DFT results

amorphous InGaZnO4 (cooled at 270 K/ps), O atom (bonded to 1 In, 2 Ga and 1 Zn; 3.08 Å from the defect) at interstitial H (charge -1; as H on metal; nearest metals Ga at 1.6 Å, Zn at 3.0 Å, In at 3.0 Å, Zn at 3.1 Å and Ga at 3.2 Å) / LAK on r2SCAN geometries (remark: such values missed their lab check; a learned potential made the glass; usually not the lowest form at this charge; includes a lasting rearrangement of the glass) / ¹⁷O quadrupole coupling C_Q (eQV_zz/h) -3.47 MHz